Simulation summary

Q: What does r2SCAN+rVV10 give for CaInVF6 [P312] (-2.25% uniaxial strain along [0001], other dimensions held)?
A: The maximum atom-resolved spin moment is 1.644 μ_B.

Task: estimate the r2SCAN+D3(BJ) result for AgO₂F₆ [#2] (P = 1 GPa).
Answer: maximum atom-resolved spin moment 0.330 μ_B